When tantalum at the gallium position (Ta_Ga) in zinc-blende GaAs (space group #216) (charge +1, spin 1/2, about D2d symmetry, nucleus: Ta with 4 As at 2.50 Å, part of the defect and with the most spin) is calculated with DD-PBE0 on HSE06 geometries (remark: transition-metal guests' couplings missed their lab check; the orbital term is left out, and may be large; the isotropic part lacks core polarization), the axial ¹⁸¹Ta hyperfine coupling b (A∥ = a + 2b) is -49.5 MHz.